Calculated properties

At the PBEsol on HSE06 bands + SOC level, AlIn2P2As (space group P3m1) shows a hole mobility in the ab plane at 300 K of 224.7 cm² V⁻¹ s⁻¹, a mobility of holes in the c direction at 300 K of 107.6 cm² V⁻¹ s⁻¹, an in-plane averaged hole mobility μ_h (strained plane, T = 300 K) of 224.7 cm² V⁻¹ s⁻¹ and a 300 K hole mobility in the direction normal to the strained plane of 107.6 cm² V⁻¹ s⁻¹.
According to DFT-PBEsol, SnSrF6 (space group Fm-3m) has a ν_H of 0.333.
According to DFT (LDA), CdAu2SiSeS2Te (space group Cm) (remark: doubtful: it relaxed to a cell whose proportions differ from the given one's by over 8%) has a formation energy from the elements of -0.2 eV/atom.
At the SevenNet-0 (machine-learned potential) level, CuSrLiF6 (space group P312) (uniaxial strain ∥ [1-100]: +2.25%, transverse dimensions constant) (remark: without LO-TO splitting) shows a highest-frequency Γ mode without LO–TO splitting of 431 1/cm.
At the PBEsol+D3(BJ) level, AlInPSb (space group Pmm2) ((001)-plane biaxial strain: -3%) shows a volume per atom of 25 Å^3/atom.
According to DFT-r2SCAN, MgZnSSe (space group Pmm2) has a calculated lowest direct bandgap of 2.652 eV.
At the DFT-PBEsol level, Al3GaIn2P6 (space group P31m) shows a bulk modulus of 79 GPa.
According to PET-OMat-S (machine-learned potential), Pd5YTe (space group P4/mmm) has a volume per atom of 19 Å^3/atom.
According to DFT-PBEsol, MoRhPt (space group I4mm) has a volume per atom of 14 Å^3/atom.
At the PET-OMat-S (machine-learned potential) level, TaBa2RbO5 (space group Immm) shows a volume per atom of 18 Å^3/atom.
According to DFT-PBEsol, Zr6MoTi2N3 (space group C2/m) (uniaxial strain ∥ [010]: -3%, transverse dimensions constant) (remark: without LO-TO splitting) has a highest-frequency Γ mode without LO–TO splitting of 708 1/cm.
According to SOGGA, Mo6TiHf (space group Cmmm) has a DOS within ~0.2 eV of E_F of 0.773 states/eV per atom.